LiNd3CuHf(SO4)4(TeO3)4 (P1, No. 1) / r2SCAN+U (remark: 4f moments left out; the magnetic order is undecided) / maximum on-site magnetic moment: 0.74 μ_B / saturation magnetisation μ_0M_s: 0.02 T / energy of the lowest non-ferromagnetic order relative to the ferromagnetic state: 0.0 meV per magnetic atom